First-principles data

crystal, system, functional, remark, result
H-terminated Ge(110) (one H per surface Ge atom), "etch step (*Ge)(*GeH)2GeF + HF(g) + HF(g) → (*GeH)2GeF2 + *GeH + HF(g) (HF breaking the Ge-Ge back bond, with a second HF as the proton's relay), 1.36 nm² cell", transition-state theory on rev-vdW-DF2//r2SCAN+rVV10, r2SCAN+rVV10 missed its lab check on barriers; the relay never takes the proton, log10(k/s⁻¹) for barrier crossing from the adsorbed state at 25 °C -15.6; log10(k/s⁻¹) for barrier crossing from the adsorbed state at 250 °C -3.7; log10(k/s⁻¹) for barrier crossing from the adsorbed state at 600 °C 2.7
non-polar orthorhombic (Pbcn) HfO2, "clamped to the polar phase's (101) plane at +3% biaxial strain, in its own lowest orientation", r2SCAN+rVV10, -, mean q_B(Hf) 2.74 e; mean q_B(O) -1.37 e
amorphous indium zinc oxide with an atomic In:Zn ratio of 1:5, "O atom (bonded to 1 In and 3 Zn; 3.73 Å from the defect) at interstitial H (charge +1; as a hydroxyl; nearest metals Zn at 2.3 Å, Zn at 2.4 Å, Zn at 2.5 Å, Zn at 2.5 Å and Zn at 2.8 Å)", r2SCAN meta-GGA, "not checked against measurements; a learned potential made the glass; without the cell's charged background, about 0.2 eV higher per unit of positive charge; with the core hole its sign may differ", initial-state O 1s core-level binding energy shift relative to the O average in the defect-free film -0.12 eV; initial-state ΔBE(O 1s) vs. the same atom without the defect -0.10 eV
4H-SiC, "Si_{C}-Mg_{Si}, 4H polytype, charge +3, spin 1/2, on the quasi-cubic site of C and the quasi-cubic site of Si, about Cs symmetry, nucleus: Si with 4 C at 1.86 to 1.89 Å, 2.86 Å from the atom with the most spin, mean of 3 alike", HSE06 hybrid DFT, -, Voronoi spin population of the atom 0.016 electrons; integrated s spin density inside the atomic PAW sphere 0.002 electrons; p-orbital spin population in the atom's PAW sphere 0.004 electrons; d-orbital spin population in the atom's PAW sphere 0.004 electrons
(001)-oriented anatase TiO2 after surface hydroxylation (4.7 × 10¹⁴ terminal OH groups/cm²), "C atom (in C2H5O; bonded to 2 H, O and C) of the adsorbed product of the step OH* + EtOH → OEt* + H2O, coverage 0.78 per nm²", r2SCAN+rVV10, the real surface's full reconstruction is left out; the product may have lower forms, shortest C–H bond length 1.09 Å; largest bonded C–H distance 1.10 Å; d(C–O) 1.44 Å; length of the C–C bond 1.51 Å; height relative to the topmost heavy atom of the surface before adsorption 1.3 Å
amorphous gallium zinc oxide with an atomic Ga:Zn ratio of 1:2, "Ga atom (bonded to 4 O; 3.79 Å from the defect) at interstitial H (charge +1; as a hydroxyl; nearest metals Zn at 2.3 Å, Zn at 2.4 Å, Ga at 2.5 Å, Zn at 2.8 Å and Zn at 3.0 Å)", r2SCAN meta-GGA, "not checked against measurements; a learned potential made the glass; without the cell's charged background, about 0.2 eV higher per unit of positive charge; with the core hole its sign may differ", initial-state Ga 1s core-level binding energy shift relative to the Ga average in the defect-free film 0.21 eV; initial-state ΔBE(Ga 1s) vs. the same atom without the defect -0.07 eV
amorphous In-Ga-Zn oxide (In:Ga:Zn = 10:1:1), "O atom (bonded to 3 In and 1 Zn; 3.49 Å from the defect) at an O vacancy holding two H (charge +2; as one H on metal and a hydroxyl; the missing O was bonded to 3 In and 1 Ga; nearest metals Ga at 1.8 Å, In at 2.2 Å, In at 2.5 Å, In at 2.8 Å and In at 3.6 Å)", r2SCAN meta-GGA, such values missed their lab check; a learned potential made the glass; includes a lasting rearrangement of the glass, electric quadrupole coupling constant C_Q of the O-17 nucleus 3.35 MHz; η_Q 0.73
"shorted FeCAP made of (001)-oriented Pca21 Hf0.5Zr0.5O2 and (111)-oriented, niobium-terminated NbN electrodes", "8 cation planes thick, ordered alloy, rock-salt NbN strained to fit the film, abrupt single-domain model, polarization counted from cubic fluorite, polarized from bottom to top, with one O moved from the film's outermost layer into the electrode at the bottom interface, one per 79 Å², neutral cell, planes counted from the interface that the polarization points away from", r2SCAN+rVV10, not checked against measurements; an electrode reconstructed; the defect may be spread over several sites, ΔE_band relative to E_F at cation plane no. 1 (defective − defect-free) -0.05 eV; ΔE_band relative to E_F at cation plane no. 2 (defective − defect-free) -0.05 eV; ΔE_band relative to E_F at cation plane no. 3 (defective − defect-free) -0.06 eV; ΔE_band relative to E_F at cation plane no. 4 (defective − defect-free) -0.05 eV; ΔE_band relative to E_F at cation plane no. 5 (defective − defect-free) -0.03 eV; ΔE_band relative to E_F at cation plane no. 6 (defective − defect-free) -0.02 eV